DFT results

[PBE] MnGe [P213]: atomic volume = 13 Å^3/atom
[r2SCAN+D4] trigonal TiCuSbTe₂ [P-3m1]: total magnetic moment per atom = 0.0 μ_B/atom